First-principles data

crystal, symmetry, system, theory, remark, result, experiment
rock-salt ScN, Fm-3m, (100) surface, "PET-MAD, on structures that it relaxed and DFT didn't", "on (100), O next to Sc, H to N", "energy of H2O's fragments side by side by a learned potential, which relaxed the structures -1.11 eV", -
G-phase Hf₆Co₁₆Ge₇(100) slab, -, -, r2SCAN+rVV10, -, surface energy 2.46 J/m², -
rubidium calcium antimonide RbCaSb, P4/nmm, (001) surface, DFT-r2SCAN, -, ionization energy 2.64 eV, -
magnesium zirconium oxide MgZr₃O, Cmcm, interstitial F atom, DFT-r2SCAN, -, binding energy of one added F atom 4.08 eV; volume that one added F atom takes up 4.7 Å³; change of the cell's net moment with one F atom added 0.00 μB, -
K₂TiTeO₆(0001) slab, P-31c, against: water, "band alignment (HSE06, as a correction to r2SCAN+rVV10)", -, margin for making hydrogen at pH 7 by HSE06 3.47 eV; margin for making oxygen at pH 7 by HSE06 -0.71 eV; limiting margin for splitting neutral water by HSE06 at the most stable face -0.71 eV, -
intermetallic Ag₅Au₄Zn₂(31-2) slab, C2/m, -, DFT-r2SCAN, -, work function 4.67 eV, -
HoSBr, Pmmn, -, optB86b-vdW, 4f moments left out, magnetic moment 0.00 μB per atom, -
erbium rhodium germanide ErRhGe, Pnma, -, DFT-r2SCAN, -, shear modulus 62 GPa; Young's modulus 162 GPa, -
strontium gallium oxide Sr₂GaO₄, I4/mmm, (110) surface, DFT-r2SCAN, -, surface energy 0.67 J/m², -
platinum indium silicide Pt₇InSi₂, I4/mmm, (001) surface, the study of adsorption in BEEF-vdW (on RPBE's structures), -, spread of the adsorption energy of CO over BEEF-vdW's ensemble 0.17 eV, -
ordered Mg₀.₂₅Zn₀.₇₅S, P-43m, -, DFT-r2SCAN, -, bulk modulus 73 GPa, -
intermetallic Ca₂Pd₃, Cmce, -, DFT-r2SCAN, -, shear modulus 27 GPa; Young's modulus 73 GPa, -
LaNbO₃(TeO₃), P-1, (10-1) surface, DFT-r2SCAN, -, surface energy 0.71 J/m², -
InSb₃Se₆, R3m, -, DFT-HSE06, -, computed least direct gap 0.54 eV; computed band gap with spin-orbit coupling 0.42 eV, -
intermetallic TiCoNi₂, Amm2, -, the RPA on formation and cohesion (on r2SCAN's orbitals), from hcp Ti and ferromagnetic hcp Co, formation energy by the RPA -0.32 eV per atom, -
fluorite-type PtAl₂, Fm-3m, -, r2SCAN+rVV10, -, bulk modulus 145 GPa, -
Sr₈Pt₇TiTe₈O₄₈, P312, -, r2SCANh, -, computed band gap 3.61 eV, -
y-Y₂Si₂O₇, -, interstitial Co atom, the study of a defect in HSE06 (with r2SCAN's lattice and size correction), -, "defect's donor level by HSE06, below the conduction-band bottom 1.74 eV; defect's acceptor level by HSE06, above the valence-band top 5.72 eV; defect's deepest level by HSE06, from the nearer band edge 3.37 eV", -
manganese nickel arsenide MnNiAs, Pnma, -, DFT-r2SCAN, -, magnetic moment 1.33 μB per atom, -
tantalum telluride TaTe₃, Cmcm, -, r2SCAN+rVV10, -, energy of the cheapest swap of two unlike atoms 3.93 eV, -
Y2Mo4O15, P21/c, Cr on Y's site, "r2SCAN, against HSE06's band edges", -, "defect's donor level, below the conduction-band bottom 3.15 eV; defect's acceptor level, above the valence-band top 4.19 eV; defect's deepest level, from the nearer band edge 1.65 eV", -
Cd₂ZnTe₂Se, Cmc2₁, interstitial O atom, r2SCAN+rVV10, -, binding energy of one added O atom 0.66 eV; volume that one added O atom takes up 8.5 Å³; change of the cell's net moment with one O atom added 0.00 μB, -
intermetallic Sr₂MgBi₂, Cmc2₁, -, DFT-HSE06, -, computed least direct gap 1.01 eV, -
hexagonal Pd₂Si, -, -, DFT-r2SCAN, -, density 9.44 g/cm³; energy above competing phases -102 meV/atom; cohesive energy 4.97 eV/atom; states at Fermi level 0.19 per eV per atom, density = 9.59 g/cm³
BaCdAsF(102) slab, P4/nmm, -, r2SCAN+rVV10, -, surface energy 0.63 J/m², -
intermetallic MgCo₇Pd₂₄, Pm-3m, -, DFT-r2SCAN, -, largest atomic moment 2.31 μB; magnetisation 0.57 T; size of the spin polarisation at Fermi level 66 %; lead of parallel spins over the best other order 21 meV per magnetic atom, -
SbPS4, P-1, "neutral S vacancy, S-rich", r2SCAN+rVV10, -, formation energy 1.14 eV, -
Fe5GaAl4, P4/mmm, -, DFT-r2SCAN, -, surface energy of the lowest termination of the easiest face 1.50 J/m²; work function of the lowest termination of the easiest face 4.79 eV, -
palladium iridium nitride PdIr₇N₁₆, P1, -, DFT-r2SCAN, -, density 12.57 g/cm³; energy above competing phases 371 meV/atom; cohesive energy 5.08 eV/atom; states at Fermi level 0.14 per eV per atom, -
intermetallic ScNiRu(103) slab, Imma, spin polarisation off, DFT-r2SCAN, -, work function 4.15 eV, -
scandium sulfide Sc₂S, P4/nmm, -, r2SCAN+rVV10, -, bulk modulus 81 GPa, -
strontium aluminum tantalum oxide SrAlTaO₅, C2/c, -, DFT-r2SCAN, -, elongation of the equilibrium shape 1.04; flatness of the equilibrium shape 1.18; share of the equilibrium shape on its main form of face 21 %; mean surface energy of the equilibrium shape 1.29 J/m²; formation energy of a 5 nm particle -3.183 eV per atom; sphericity of the equilibrium shape 0.93, -